Task: estimate the RPBE on r2SCAN geometries result for Ta on W's site in amorphous Ni55W45 (mean over sites) (remark: the same calculation in r2SCAN missed its lab check; a learned potential made the glass; only 1 site gave a value; sites were chosen for an easy hop of the host's atom).
Answer: vacancy-hop activation energy relative to W self-diffusion (migration barrier difference minus binding energy) -0.38 eV

Q: What does r²SCAN give for substitutional Nb on the W site in amorphous Ni₅₅W₄₅ (avg. over sites) (remark: this method missed its lab check; a learned potential made the glass; only 1 site gave a value; sites were chosen for an easy hop of the host's atom)?
A: The vacancy-hop activation energy relative to W self-diffusion (migration barrier difference minus binding energy) is -0.44 eV.